{"formula": "orthorhombic PtAu₅ intermetallic", "sg": "Cmmm, no. 65", "case": "(010) facet, 17.9-Å-thick slab", "xc": "r2SCAN+SOC", "surface energy [J/m2]": 1.17}
{"formula": "Co3PtNi2", "sg": "I41/amd", "case": "(001) surface, 5.3 Å film", "xc": "GGA-PBEsol", "surface energy [J/m2]": 2.94}
{"formula": "trigonal Sc₃Sb₂S", "sg": "P3̄m1, no. 164", "case": "(112̄0) facet, 3.9-Å-thick slab", "xc": "HISS", "remark": "doubtful: it includes the strain energy of another functional's geometry", "surface energy [J/m2]": 0.87}
{"formula": "Cs4HgP2", "sg": "R-3m", "case": "(11-20) surface, 9.2 Å film", "xc": "HSE06 hybrid DFT", "surface energy [J/m2]": 0.23}
{"formula": "trigonal AlCaSiH", "sg": "P3m1, no. 156", "case": "(112̄0) facet, 4.1-Å-thick slab", "xc": "AM05", "surface energy [J/m2]": 1.03}
{"formula": "Cs2TeCl4I2", "sg": "I4/mmm", "case": "(101) surface, 12.5 Å film", "xc": "r2SCAN+D3(BJ)-ATM", "surface energy [J/m2]": 0.12}
{"formula": "Ti3TaSn2", "sg": "P-3m1", "case": "(10-10) surface, 16.1 Å film", "xc": "r2SCAN meta-GGA", "surface energy [J/m2]": 1.76}
{"formula": "MgWRh2", "sg": "P4/mmm", "case": "(110) surface, 4.0 Å film", "xc": "r2SCAN+SOC", "surface energy [J/m2]": 2.32}
{"formula": "cubic KNa₂P (potassium sodium phosphide)", "sg": "Fm3̄m, no. 225", "case": "(110) facet, 10.1-Å-thick slab", "xc": "SCAN+rVV10", "remark": "doubtful: it includes the strain energy of another functional's geometry", "surface energy [J/m2]": 0.49}
{"formula": "monoclinic Sn₆AsTe₃S₂", "sg": "C2/m, no. 12", "case": "(010) facet, 19.1-Å-thick slab", "xc": "r2SCAN meta-GGA", "surface energy [J/m2]": 0.18}
{"formula": "monoclinic Sc₅S₂ (scandium sulfide)", "sg": "C2/c, no. 15", "case": "(001) facet, 12.4-Å-thick slab", "xc": "GGA-PBEsol", "surface energy [J/m2]": 1.36}
{"formula": "Ge3SeTe2", "sg": "P3m1", "case": "(11-20) surface, 8.2 Å film", "xc": "BEEF-vdW", "remark": "doubtful: it includes the strain energy of another functional's geometry", "surface energy [J/m2]": 0.27}
{"formula": "trigonal ordered LaAgSi₀.₅Sn₀.₅", "sg": "P3m1, no. 156", "case": "(112̄0) facet, 7.0-Å-thick slab", "xc": "PET-OMAD-S (machine-learned potential)", "surface energy [J/m2]": 1.00}
{"formula": "trigonal ordered Cd₀.₂₅Zn₀.₇₅Se₀.₇₅Te₀.₂₅", "sg": "P3m1, no. 156", "case": "(112̄0) facet, 6.2-Å-thick slab", "xc": "r2SCAN meta-GGA", "surface energy [J/m2]": 0.26}
{"formula": "monoclinic SrScCuTe₃ (strontium scandium copper telluride)", "sg": "P2₁/m, no. 11", "case": "(010) facet, 6.3-Å-thick slab", "xc": "PET-OMAD-S (machine-learned potential)", "surface energy [J/m2]": 0.64}
{"formula": "tetragonal Gd₂CoAl₄Ge₂ (gadolinium cobalt aluminum germanide)", "sg": "I4/mmm, no. 139", "case": "(101) facet, 8.0-Å-thick slab", "xc": "r2SCAN meta-GGA", "surface energy [J/m2]": 1.49}
{"formula": "rhombohedral Ag₆Cu intermetallic", "sg": "R3̄, no. 148", "case": "(112̄0) facet, 7.5-Å-thick slab", "xc": "DFT-LDA", "remark": "doubtful: it includes the strain energy of another functional's geometry", "surface energy [J/m2]": 1.58}
{"formula": "rhombohedral AgAl₇ intermetallic", "sg": "R3̄m, no. 166", "case": "(112̄0) facet, 5.7-Å-thick slab", "xc": "MACE-MPA-0 (machine-learned potential)", "surface energy [J/m2]": 0.85}
{"formula": "tetragonal Zr₂TiZn₃ intermetallic", "sg": "P4/mmm, no. 123", "case": "(101) facet, 6.1-Å-thick slab", "xc": "DFT-LDA", "remark": "doubtful: it includes the strain energy of another functional's geometry", "surface energy [J/m2]": 2.25}
{"formula": "RuPt", "sg": "R-3m", "case": "(10-11) surface, 4.7 Å film", "xc": "HSE06 hybrid DFT", "remark": "doubtful: it includes the strain energy of another functional's geometry", "surface energy [J/m2]": 2.33}
{"formula": "hexagonal Ti₄C₂SbP", "sg": "P6̄m2, no. 187", "case": "(112̄0) facet, 6.3-Å-thick slab", "xc": "PET-MAD-S 1.6 (machine-learned potential)", "surface energy [J/m2]": 2.26}
{"formula": "tetragonal TaW₂Mo₄ intermetallic", "sg": "I4mm, no. 107", "case": "(110) facet, 4.5-Å-thick slab", "xc": "HSE06 hybrid DFT", "remark": "doubtful: it includes the strain energy of another functional's geometry", "surface energy [J/m2]": 3.30}
{"formula": "trigonal Pt₂AuZn₇ intermetallic", "sg": "P3m1, no. 156", "case": "(112̄0) facet, 6.4-Å-thick slab", "xc": "HSE06 hybrid DFT", "remark": "doubtful: it includes the strain energy of another functional's geometry", "surface energy [J/m2]": 0.89}
{"formula": "Au6Cu7", "sg": "R-3m", "case": "(10-11) surface, 12.6 Å film", "xc": "r2SCAN meta-GGA", "surface energy [J/m2]": 1.19}
{"formula": "tetragonal YAgS₂ (yttrium silver sulfide)", "sg": "P4̄2₁m, no. 113", "case": "(001) facet, 8.2-Å-thick slab", "xc": "r2SCAN meta-GGA", "surface energy [J/m2]": 0.60}
{"formula": "LaNi2Si2", "sg": "P4/nmm", "case": "(100) surface, 6.1 Å film", "xc": "r2SCAN meta-GGA", "surface energy [J/m2]": 1.46}
{"formula": "rhombohedral NaZrS₂ (sodium zirconium sulfide)", "sg": "R3̄m, no. 166", "case": "(112̄0) facet, 7.2-Å-thick slab", "xc": "r2SCAN meta-GGA", "surface energy [J/m2]": 0.83}
{"formula": "orthorhombic ordered Ba₀.₅Ca₀.₅O", "sg": "Pnma, no. 62", "case": "(010) facet, 3.7-Å-thick slab", "xc": "r2SCAN meta-GGA", "surface energy [J/m2]": 0.61}
{"formula": "tetragonal Ti₄MoC₄ (titanium molybdenum carbide)", "sg": "I4/m, no. 87", "case": "(100) facet, 10.1-Å-thick slab", "xc": "GGA-PBEsol", "surface energy [J/m2]": 2.80}
{"formula": "tetragonal Co₂PdNi₂ intermetallic", "sg": "I4/mmm, no. 139", "case": "(101) facet, 10.0-Å-thick slab", "xc": "PET-OMat-S (machine-learned potential)", "surface energy [J/m2]": 2.13}
{"formula": "tetragonal Ta₂Mo₃ intermetallic", "sg": "P4/mmm, no. 123", "case": "(101) facet, 12.5-Å-thick slab", "xc": "r2SCAN+SOC", "remark": "doubtful: it includes the strain energy of another functional's geometry", "surface energy [J/m2]": 3.52}
{"formula": "orthorhombic Y₂ScAu intermetallic", "sg": "Imm2, no. 44", "case": "(100) facet, 10.7-Å-thick slab", "xc": "GGA-PBEsol", "surface energy [J/m2]": 1.30}